Simulation summary

crystal & symmetry & system & theory & remark & result \\
\hline
rhombohedral Bi1 Mg1 O3 & R$\bar{3}$, #148 & -1% biaxial strain in the (10-10) plane & r2SCAN+D4 & - & strain energy 2.082 meV/atom; mean in-plane stress σ$_∥$ (positive = tensile) -2.515 GPa \\
orthorhombic Br2 Cl1 Fr1 Mn1 & Cmcm, #63 & - & DD-PBE0 & not the ground state & maximum site-projected spin moment 4.620 Bohr magnetons \\
FeGaO3 & P63/mmc & - & DFT (r2SCAN) & not the ground state & atomic volume 10.4 A^3/atom \\
tetragonal La1 Mg2 Zn2 & I4/mmm, #139 & - & r2SCAN+SOC & - & enthalpy of formation -0.26 eV atom⁻¹ \\
cubic O1 Y4 & Pm$\bar{3}$m, #221 & - & DFT (r2SCAN) & - & atomic volume 24.4 A^3/atom \\
half-Heusler TiIrAs & - & +0.5% biaxial strain in the (001) plane & PET-OMAD-S+D3(BJ) (machine-learned potential) & - & atomic volume 16.5 A^3/atom \\
trigonal Al2 Mg2 S2 Se3 & P$\bar{3}$m1, #164 & - & DD-RSH-CAM & - & calculated minimum direct band gap 3.029 eV \\
tetragonal Al2 In1 Sb4 Ti1 & I$\bar{4}$, #82 & - & r2SCAN+SOC & doubtful & near-Fermi-level density of states (DOS, window half-width ≈ 0.2 eV) 0.228 states/eV per atom \\
gamma′-Pt$_3$Al & - & +0.8% biaxial strain in the (110) plane & MEAM (force field) & - & strain energy 2.035 meV/atom; mean in-plane stress σ$_∥$ (positive = tensile) 2.802 GPa \\
VWCN & P3m1 & - & rev-vdW-DF2 & doubtful: it includes the strain energy of another functional's geometry & enthalpy of formation -0.72 eV atom⁻¹ \\
orthorhombic ordered Ag$_2$AuTa$_{0.5}$Nb$_{0.5}$Se$_2$S$_2$ & Pmm2, #25 & - & DFT-PBEsol & - & enthalpy of formation -0.40 eV atom⁻¹ \\
trigonal C3 Hf1 Si2 & P3m1, #156 & - & DFT (r2SCAN) & - & min. optical phonon freq. at Γ (imag. as negative) -27.81 cm-1; relative permittivity ε$_r$ (electronic contribution, averaged over directions) 10.08; n$_{avg}$ (long-wavelength limit, mean over directions) 3.175 \\